{"formula": "Nb2Ta3", "sg": "C2/m", "xc": "r2SCAN", "mean bond length between the Ta site and its 8 nearest neighbours [angstrom]": 2.868}